First-principles data

PbS₃SeSn₃ [P4/mmm] by PET-OMat-S (machine-learned potential) (remark: doubtful: the cell and its end members may not have kept one structure) -> energy of mixing from Sn3PbSe4 and Sn3PbS4 in the Pm-3m structure 12.95 meV/atom